Computed values

[PET-OMAD-S (machine-learned potential)] Hf3TiS8 (R-3m) (remark: doubtful: the cell and its end members may not have kept one structure): mixing enthalpy with respect to Fd-3m TiS2 and Fd-3m HfS2 = 10.58 meV atom⁻¹